[PBEsol] ZB AlN containing 4.17% calcium and 4.17% zirconium (cation basis), stress-free, Al44Ca2Zr2N48 SQS supercell, one configuration (remark: not checked against measurements): total energy difference with respect to the wurtzite phase = 67.8 meV per formula unit
[DD-RSH-CAM] AsGa, Si_i: closest silicon–gallium distance, charge state -1 = 2.30 Å
[r2SCAN+rVV10//rev-vdW-DF2] the reaction SiCl* → Cl* + Si* on Ni(111) (remark: the same calculation in rev-vdW-DF2 missed its lab check): barrier height from the adsorbed reactant to the transition state = 0.59 eV
[r2SCAN + Landauer transport] fcc Cu(111) / 4 atomic planes of Mo2N (fcc metal with ordered N in half of its octahedral holes)(001) / fcc Cu(111) junction, written from the bottom layer up, lattice-matched with 10:3:10 surface cells, strains up to 2%, close-packed rows misoriented by 14° at the lower interface and 14° at the upper, upper lead a twin of the lower (remark: this method missed its lab check on sharp joins of pure metals; an idealized interface): resistance–area product (RA) = 2.49 fΩ m², electron reflection coefficient R (mean) = 73.5 %, Landauer–Büttiker conductance per unit area = 0.2954 ×10¹⁵ S/m²
[rev-vdW-DF2] solid In(C15H22BN6) (C15H22BN6 has SMILES Cc1cc(C)n([BH-](n2nc(C)cc2C)n2nc(C)cc2C)n1), molecular crystal, orthorhombic, sp. gr. Pnma, 4 f.u. per unit cell: average In-N bond distance = 2.395 Å, shortest non-bonded N...H distance between molecules = 2.55 Å, shortest non-bonded C...H distance between molecules = 2.72 Å, shortest non-bonded B...H distance between molecules = 3.01 Å, shortest non-bonded In...C distance between molecules = 4.00 Å
[HSE06 ΔSCF on r2SCAN+rVV10 geometries] α-cristobalite SiO2(101) with 2.4 OSiMe3 and 2.4 OH per nm², O atom (in a molecule with no bond to the surface; bonded to H and C; accepting an H bond from O, donating an H bond to O) of intact adsorbed EtOH, coverage 0.61 per nm² (remark: its lab check passed, but had no case like this; one of several forms of this termination): oxygen 1s ionisation energy referred to the adsorbate-free surface's vacuum level after calibration against a single measured line = 537.52 eV, O 1s chemical shift referenced to the substrate's own O 1s line = 0.30 eV
[scalar-relativistic CCSD(T)] pair of neutral Cu and Pt atoms in vacuum, lowest-energy electronic solution found, vs. two non-interacting atoms (remark: not checked against measurements; lacks spin-orbit coupling, which matters here): two-body interaction energy at 2 Å separation = -1.546 eV, two-body interaction energy at 2.2 Å separation = -2.332 eV
[HSE06] La-substituted polar orthorhombic HfO2 with La on 6.25% of cation sites, having compensating vacancies on 1.56% and uncompensated vacancies on 1.56% of its O sites, σ = 0, Hf30La2O62 SQS (one configuration), monodomain, direction 1 = longest axis, direction 3 = +P defined from the fluorite structure (remark: not checked against measurements): elastic stiffness constant C11 = 336 GPa, elastic stiffness constant C22 = 380 GPa, elastic stiffness constant C33 = 377 GPa, elastic stiffness constant C23 = 123 GPa, elastic stiffness constant C13 = 97 GPa, elastic stiffness constant C12 = 128 GPa
[r2SCAN + transition-state theory] amorphous indium gallium oxide (In:Ga = 2:1 in atomic ratio) with interstitial hydrogen, realization no. 6 of the 180-atom cell (remark: a learned potential made the glass; the activation energy is too high, to judge by measurements): activation energy of the defect diffusion coefficient, charge +1, 100–400 °C = 1.37 eV, log₁₀(D₀ / cm² s⁻¹) for charge state +1, 100–400 °C = -1.1
[PBE0-D3(BJ)//ωB97X-D3(BJ)] the gas-phase dissociation TiH2Cl → TiH2 + Cl (remark: not checked against measurements): energy required to break the bond at T = 0 K = 4.65 eV
[a mean-field microkinetic model on rev-vdW-DF2 (worse than guessing on published processes)] thermal atomic layer deposition of rhodium on Rh(111) with Rh(EtCp)(chd) as the precursor and O3 as the co-reactant, doses: 10 Pa for 2 s then 100 Pa for 10 s, with 5 s purges, chd: 1,3-cyclohexadiene (remark: this model missed its lab check; the model has no sink for the precursor's carbon, so any that stays limits growth; rests on which adsorbates are assumed to crowd each other; the precursor may go on decomposing, so the real window may end far lower; the film may be impure): T_min of the ALD window (scan range 50–400 °C) = 175 °C
[HSE06-D3(BJ)//r2SCAN+rVV10] strained Si0.75Ge0.25(001)-(2×1):H, lattice-matched in plane to Si (−1.0%), with the reaction site excluded from the H coverage, reaction SiHCl3(g) → SiHCl2* + Cl* (dissociative adsorption) at the two atoms of one dimer (bare Si and bare Si), surface cell area 2.36 nm² (remark: r2SCAN+rVV10 missed its lab check on barriers; one random arrangement of the alloy): activation energy with respect to the adsorbed reactant = 0.15 eV, apparent activation energy (TS relative to the separated reactants) = -0.35 eV, reverse activation energy = 2.27 eV, ΔE‡_overall, largest rise from any state to a subsequent one = 0.15 eV
[RPBE//r2SCAN+rVV10] hydroxylated monoclinic ZrO2(-111), with 4.5 bridging OH per nm², reaction O-H* + (O)2Zr(NMe2)2* → (O)3Zr(NMe2)* + HNMe2 (later ligand exchange; following O-H* + Zr(NMe2)4 → O-Zr(NMe2)3* + HNMe2 and then O-H* + O-Zr(NMe2)3* → (O)2Zr(NMe2)2* + HNMe2; the grafted Zr is bonded to four O of the surface), 1.33 nm² cell (remark: not checked against measurements; the initial surface has a lower form): reaction energy to the separated products at the best site found = -0.72 eV
[rev-vdW-DF2] atomic N on the Si-terminated hexagonal MoSi2(10-11) surface, most favorable site, 1.4 N atoms nm⁻²: maximum host-atom displacement = 0.30 Å, lattice distortion energy of the host = 0.35 eV
[HSE06] HfO4Zr (Pc), F_O-H_i pair, polar orthorhombic phase, Hf and Zr in alternate (001) planes, charge +1, spin 1/2, on the O site with 1 Hf and 2 Zr at a mean 2.11 Å, about C1 symmetry, nucleus: Zr with 6 O at 2.10 to 2.40 Å and 1 F at 2.20 Å, with the most spin (remark: not checked against measurements; this charge is never the stable one): C_Q(⁹¹Zr) = 21.6 MHz, EFG asymmetry parameter η = 0.43
[a mean-field microkinetic model on r2SCAN+rVV10//rev-vdW-DF2 (worse than guessing on published processes)] thermal Ir ALD on Ir(211) with CpIr(C2H4)2 as the precursor and H2 as the co-reactant, doses: 10 Pa for 2 s then 100 Pa for 10 s, with 5 s purges (remark: this model missed its lab check; every site acts as a step edge in the model; the precursor already loosens a ligand as it lands; the model has no sink for the precursor's carbon, so any that stays limits growth; self-limited growth): net per-cycle Ir growth at 300 °C = 3.8 atoms/nm², net per-cycle Ir growth at 400 °C = 2.2 atoms/nm²
[harmonic transition-state theory on optB88-vdW//rev-vdW-DF2] surface reaction of acac ligands with adsorbed H2O to adsorbed Hacac and OH on Ru(10-15), Hacac: acetylacetone (enol), acac: acetylacetonate (remark: the same calculation in rev-vdW-DF2 missed its lab check on barriers): log₁₀(k_1/s⁻¹), forward step, per site with θ = 1 for each adsorbed reactant, T = 200 °C = 7.4, log₁₀(k_1/s⁻¹), forward step, per site with θ = 1 for each adsorbed reactant, T = 300 °C = 8.1, log₁₀(k_1/s⁻¹), forward step, per site with θ = 1 for each adsorbed reactant, T = 400 °C = 8.5, log10 of the reverse rate coefficient in s⁻¹ per surface site at 300 °C, for unit coverages of the reacting species = 7.5
[HSE06 ΔSCF on r2SCAN geometries] amorphous gallium-zinc oxide (2:1 Ga:Zn), Ga atom (with a share of the trapped electrons; neighbours O at 1.89, 1.95, 2.00 and 2.02 Å; nearest metal Ga at 2.57 Å; 1.74 Å from the defect) at an O vacancy (charge 0; the missing O was bonded to 3 Ga; nearest metals Ga at 1.6 Å, Ga at 1.7 Å, Ga at 2.4 Å, Ga at 2.8 Å and Zn at 3.1 Å) (remark: not checked against measurements; a learned potential made the glass; includes a lasting rearrangement of the glass): XPS chemical shift ΔE_b of the Ga 2p level relative to its mean in the defect-free film = -1.25 eV
[HSE06] As substituting for Si at the Σ5 (310)[001] symmetric tilt grain boundary in diamond-cubic Si, charge 0e, solute coverage 1/0.94 nm⁻² (remark: not checked against measurements; a carrier is delocalized, so it depends on the cell's size): lowest segregation energy, referenced to a substitutional site in bulk Si (negative values favour segregation) = -0.14 eV
[ωB97M(2)//PBE0-D3(BJ)] gas-phase reaction SiH3(NEt2) → SiH3 + NEt2 (remark: not checked against measurements): bond dissociation enthalpy (BDE) at 298 K = 373.8 kJ mol⁻¹
[HSE06 on r2SCAN+rVV10 geometries] 0°-aligned PtSe2-on-HfSe2 heterobilayer with AbC-BcA stacking order, stacking order: bottom → top, anions: uppercase, in-plane lattices: strained to match (remark: not checked against measurements): calculated band gap = 1.15 eV
[ωB97X-D3(BJ)] gaseous CH3CF3, name: 1,1,1-trifluoroethane: zero-point energy = 1.435 eV, min. harmonic vib. freq. = 230 cm-1, highest harmonic vibrational frequency = 3189 cm-1
[r2SCAN+rVV10] RuCp2 adsorbed on Si0.5Ge0.5(100)-(2×1), with one H on each dimer atom, intact molecule, surface coverage 0.82 nm^-2 (remark: one random arrangement of the alloy): Bader charge on the adsorbate (net, positive for electron loss) = 0.00 e, adsorption-induced vacuum level shift = -0.26 eV
[r2SCAN+rVV10] Y-substituted wurtzite AlN (25% cation-site substitution), stress-free, Al36Y12N48 SQS supercell, one configuration: c-axis longitudinal acoustic velocity with piezoelectric stiffening = 8.69 km/s
[ωB97M-V//ωB97X-D3(BJ)] gas-phase dissociation Ga(EtCp)Me → GaMe + EtCp (remark: not checked against measurements): energy required to break the bond at T = 0 K = 1.13 eV
[LAK on r2SCAN geometries] amorphous InGaZnO4 quenched at 270 K/ps, O atom (bonded to 2 In and 2 Ga; 3.09 Å from the defect) at an O vacancy holding two H (charge +2; as one H on metal and a hydroxyl; the missing O was bonded to 2 In and 1 Ga; nearest metals Ga at 1.8 Å, In at 2.4 Å, Zn at 2.9 Å, In at 3.0 Å and In at 3.7 Å) (remark: such values missed their lab check; a learned potential made the glass): ¹⁷O quadrupole coupling C_Q (eQV_zz/h) = 3.32 MHz
[r2SCAN-D4//ωB97X-D3(BJ)] reaction CdS(g) + e⁻ → Cd⁺(g) + S⁻(g) + e⁻ (remark: not checked against measurements): E_th (thermochemical, 0 K) = 7.90 eV
[r2SCAN ΔSCF on r2SCAN+rVV10 geometries] bare β-Si3N4(0001), surface N atom (bonded to 2 Si, and to B of the adsorbate; 0.3 Å below the adsorbate-free surface's top heavy atom) beside reacted BCl3 (split into BCl2 (on N and Si) and Cl (on Si)), coverage 0.67 per nm² (remark: its lab check passed, but had no case like this; the surface is metastable, as it has a lower form; other products may be lower): nitrogen 1s ionisation energy referred to the adsorbate-free surface's vacuum level after calibration against a single measured line = 403.84 eV, N 1s chemical shift referenced to the substrate's own N 1s line = 1.20 eV, initial-state contribution to the N 1s core-level shift relative to the substrate peak = 0.92 eV, final-state term of ΔE_B(N 1s) relative to the substrate peak = 0.28 eV
[ωB97X-D3(BJ)] gaseous WS3, name: tungsten trisulfide: W–S interatomic distance (central atom to ligand) = 2.112 Å, angle between two W–S bonds = 109 deg
[r2SCAN+rVV10//rev-vdW-DF2] the reaction SiH3SiHSiH3* → SiH3SiH* + SiH3* on Si-terminated TaSi2(10-12) (remark: the same calculation in rev-vdW-DF2 missed its lab check; an adsorbate has partly split; the saddle has no imaginary mode on a rigid slab; the saddle is mainly another motion than the bond's breaking; further bonds break past the saddle): barrier height from the adsorbed reactant to the transition state = 0.27 eV
[PBEsol ΔSCF on r2SCAN+rVV10 geometries] bare W(110), Cl atom (bonded to 3 W of the surface) of the adsorbed product of the step MoO2Cl2 → MoO2Cl* + Cl*, coverage 0.88 per nm² (remark: not checked against measurements; the product may have lower forms): Cl 2p3/2 core-electron binding energy shift (ΔCEBE) relative to Cl bound to Mo in an isolated MoO2Cl2 molecule once the adsorbate-free substrate's work function is added = -2.04 eV
[a collision-limit estimate on ωB97M-V//PBE0-D3(BJ)] gas-phase reaction BMe2(NC4H8) → BMe2 + NC4H8, NC4H8: pyrrolidino (remark: not checked against measurements): maximum possible log10 k∞ at 200 °C, k∞ in s⁻¹ = -37.3, maximum possible log10 k∞ at 300 °C, k∞ in s⁻¹ = -27.2, maximum possible log10 k∞ at 400 °C, k∞ in s⁻¹ = -20.1